Within the study of a defect (r²SCAN+rVV10, against HSE06's band edges), H in an interstitial position (H_{i}) in ordered HgSe0.25S0.75 (Pmn21) is found to have an E_f(defect) at E_F = (E_V + E_C)/2 for the most favorable chemical potentials of 0.43 eV.
TaNaN2 (P41212) was studied in r²SCAN, where its compression modulus equals 73 GPa.
Within r²SCAN, CoRu2Pt2Al4 (I4/mmm) is found to have a magnetization M of 0.00 Bohr magnetons per atom.
Interstitial H in Ga5Al4SbAs6P2 (Imm2) was studied in a hydrogen-like model (on r²SCAN's band mass) (remark: a hydrogen-like estimate), where its acceptor CTL w.r.t. VBM equals 0.02 eV and its deepest defect level measured from the nearest band edge equals 0.02 eV.
Ti4WGe5Sb5 (P4/n) was studied in r²SCAN, where its E_form equals -0.34 eV/atom.
NiSe (F-43m) was studied in r²SCAN, where its magnetization M equals 0.00 Bohr magnetons per atom.
Within r²SCAN, Na2Si6O13 (P21/c) is found to have a volume per atom of 14.2 Å3/atom.
PdHoSb (P63mc) was studied in r²SCAN (remark: another defect is cheaper), where its lowest energy change on exchanging the positions of two dissimilar atoms equals 3.74 eV.